First-principles data

Sc6AgTeSe (#189) by DFT-HSE06 (remark: doubtful: it includes the strain energy of another functional's geometry) -> ΔHf -0.71 eV per atom
ordered Sr0.5Ca0.5O2 (#12) by DFT-r2SCAN -> ΔHf -2.14 eV per atom
NbW2S3Te2Se (#8) by r2SCAN+rVV10+SOC (remark: doubtful: it includes the strain energy of another functional's geometry) -> ΔHf -0.71 eV per atom
ZrSeTe (#186) by rev-vdW-DF2 -> ΔHf -1.12 eV per atom